First-principles data

formula & method & change in vacuum level upon adsorption of the 2D material [eV] \\
\hline
Rh(110) contact to single-layer WSe$_2$ & r²SCAN+rVV10 & -0.271 \\
Cu(110) contact to single-layer BiOI & r²SCAN+rVV10 & -0.338 \\
Pd(110) contact to single-layer MoSSe (S side down) & r²SCAN+rVV10 & -0.466 \\
monolayer WS2 on Ga(010) & r²SCAN+rVV10 & -0.009 \\
Ag(100) contact to single-layer PtSe$_2$ & r²SCAN+rVV10 & 0.537 \\
Cu(100) contact to single-layer InSe & r²SCAN+rVV10 & -0.170 \\
1T-TaSe$_2$ contact to single-layer Sb$_2$Te$_3$ & r²SCAN+rVV10 & -0.334 \\
Re(0001) contact to single-layer GaSe & r²SCAN+rVV10 & -1.104 \\
Pd(110) contact to single-layer GaS & r²SCAN+rVV10 & -0.167 \\
AuAl$_2$(111) contact to single-layer Bi$_2$Se$_3$ & r²SCAN+rVV10 & 0.005 \\
IrTe$_2$ contact to single-layer h-BN & r²SCAN+rVV10 & -0.216 \\
Pb(111) contact to single-layer SnSe$_2$ & r²SCAN+rVV10 & 1.275 \\